At the DFT-PBEsol level, ZnAg<sub>3</sub>Zr<sub>4</sub>Bi<sub>4</sub> in I4mm, no. 107 (fixed Mg<sub>3</sub>ZnZr<sub>4</sub>Bi<sub>4</sub> cell) (remark: without LO-TO splitting) shows a highest phonon wavenumber at q = 0 (without LO–TO splitting) of 205 1/cm. At the PET-OMAD-S (machine-learned potential) level, In<sub>3</sub>AlAs<sub>2</sub>SbP in Cm, no. 8 shows a formation energy of -0.2 eV per atom. According to DFT (r2SCAN), PtPd2 in P-3m1 has a cell volume per atom of 15 Å3/atom. At the HISS level, NiAgIn4 in P4/mmm (at 1.5 GPa) shows a calculated bandgap of 0.0 eV. According to DFT (r2SCAN), HfSi<sub>2</sub>Ge<sub>3</sub>N<sub>8</sub> in C2/m, no. 12 (remark: doubtful) has a formation energy of -0.6 eV per atom. According to DFT-PBEsol, Ga5PAsSb3 in R3m (+1.5% uniaxial strain along [11-20]) has an E(ε) − E(0) of 1.376 meV atom⁻¹ and a longitudinal stress in uniaxial tension (+) or compression (−) of 1.172 GPa. According to PET-OMat-S+D3(BJ) (machine-learned potential), Cd<sub>3</sub>Zn<sub>5</sub>S<sub>5</sub>Se<sub>3</sub> in P3m1, no. 156 (remark: without LO-TO splitting) has a highest phonon wavenumber at q = 0 (without LO–TO splitting) of 333 1/cm. At the mTASK level, BaSr<sub>2</sub>Sb<sub>2</sub> in P-3m1, no. 164 shows a hole effective mass m<sub>h</sub>* harmonically averaged over directions of 0.412 m_0.